LAK on r2SCAN geometries gives an O atom (bonded to 1 In and 2 Zn; 2.60 Å from the defect) at an O vacancy holding one H (charge -1; as H on metal; the missing O was bonded to 2 In and 2 Zn; nearest metals Zn at 1.8 Å, In at 1.8 Å, Zn at 2.3 Å, In at 2.3 Å and Zn at 3.3 Å) in amorphous indium-zinc oxide (2:1 In:Zn) (remark: such values missed their lab check; a learned potential made the glass; the structure isn't a minimum in HSE06; it may ionize in a larger cell; metals trap two of the electrons, and in HSE06 such forms are almost never as stable as charge +1) a quadrupole coupling C_Q of ¹⁷O of 3.40 MHz.

r2SCAN predicts that the Mo_Zr defect in tetragonal zirconium silicate (ZrSiO4) in I41/amd has a Bader charge of the Mo atom (defect charge +2) of 2.92 e, a Bader charge of the Mo atom (defect charge +1) of 2.70 e, a Bader charge of the Mo atom (defect charge 0) of 2.42 e and a Bader charge of the Mo atom (defect charge -1) of 2.03 e.

CCSD(T)//ωB97X-D3(BJ) gives gaseous HfCl3(NCO) (name: trichloro(isocyanato)hafnium) (remark: not checked against measurements) a vertical ionization energy of 11.55 eV, an adiabatic ionization energy of 11.12 eV, a vertical electron affinity of 0.47 eV, an adiabatic electron affinity of 1.19 eV and an anion vertical detachment energy of 2.35 eV.

LDA predicts that layered hexagonal (held flat) ZnS (stress-free) (remark: the same calculation in HSE06 missed its lab check) has a calculated band gap of 1.05 eV.

r2SCAN+rVV10//rev-vdW-DF2 predicts that the reaction Al(iPr-amd)(C2H5)2* → Al(iPr-amd)(C2H5)* + C2H5* on Al/Cu-terminated θ-CuAl2(101) (iPr-amd: N,N'-diisopropylacetamidinate) (remark: this method puts whole depositions too far uphill) has a reaction energy (each species adsorbed separately) of -0.87 eV.

r2SCAN+rVV10//rev-vdW-DF2 gives Al(CH3)2 adsorbed on Al-terminated RuAl(100) precovered with 1.9 chd per nm² (1.61 nm² cell, chd: 1,3-cyclohexadiene) (remark: the same calculation in rev-vdW-DF2 missed its lab check on clean surfaces; the program warned about an electronic state; the clean surface's cell may differ in width) a change in adsorption energy from the clean surface (positive if weaker) of -0.38 eV.

r2SCAN predicts that an additional O atom in a-ZrB2 (one simulation cell, energetically preferred site, four Zr atoms at 2.10, 2.12, 2.14 and 2.19 Å, ZPE neglected) (remark: not checked against measurements; a learned potential made the glass) has a solution energy at the most stable site (per atom, from triplet O2 gas) of -4.40 eV.

PW6B95-D3(BJ)//ωB97X-D3(BJ) predicts that the gas-phase abstraction Ti(N(CH3)2)3Cp + CH3 → Ti(CH3NCH2)(N(CH3)2)2Cp + CH4 (remark: the same calculation in ωB97M-V missed its lab check on activation energies) has an activation enthalpy at 298 K (from separated reactants, doublet path) of 13.1 kJ/mol.